Simulation summary

At the r2SCAN+rVV10 level, ReBrCl3 [Pbca] shows a bulk modulus of 16 GPa.
At the r²SCAN level, AlFeGe₂ [Pmma, no. 51] shows a ΔEf of 0.06 eV atom⁻¹.
According to the learned potential PET-MAD, at its own relaxed structure and not DFT's, WCu3As4 [P-43m] has a V0 (MLIP-relaxed structure) of 21.02 Å^3/atom, a MLIP formation energy (MLIP-relaxed structures) of 0.117 eV atom⁻¹ and a formation energy with respect to competing phases, with relaxations and energies from the same ML interatomic potential of 147 meV per atom.
At the r²SCAN level, Ir₂ScTh [Fm3̄m, no. 225] shows a mean atomic volume of 20.1 Å^3/atom.
According to r²SCAN, MnAl (manganese aluminum) [I4₁/amd, no. 141] has a ΔEf of -0.29 eV atom⁻¹. In experiments on MnAl (phase not stated), the formation enthalpy is -0.225 eV/atom.
At the r2SCAN+DMFT at 600 K, paramagnetic level, Tl3PbNi4O14 [Pmma] shows a largest equal-time local moment along one axis in DMFT of 1.30 μ_B, a largest dynamically screened local magnetic moment along a single axis in the paramagnetic phase (DMFT) of 0.63 μ_B and a DMFT-calculated electronic gap of the paramagnet of 0.0 eV.
According to r2SCAN+rVV10, O₉SeTe₂ [P3̄c1, no. 165] has a shear modulus of 128 GPa and an E-modulus of 289 GPa.
According to r²SCAN, the AgFHNO₃(101) surface [P2₁2₁2₁, no. 19] has a surface formation energy of 0.20 J/m2.
According to r²SCAN, the β-mercuric chromate(112) surface has an ionization potential (semilocal DFT) of 7.16 eV and an EA (semi-local DFT) of 5.41 eV.
At the r2SCAN+U level, BaCuFeO3 [P4/nmm] shows a density of 5.95 g cm⁻³ and a formation energy with respect to competing phases of 42 meV per atom.
According to r²SCAN, GeW₆ [P4/mmm, no. 123] has a mean atomic volume of 15.7 Å^3/atom.
At the G₀W₀@HSE06 with spin-orbit coupling level, TaAs₂ (tantalum diarsenide) [C2/m, no. 12] shows an energy margin of the topological classification (G0W0) of 0.43 eV.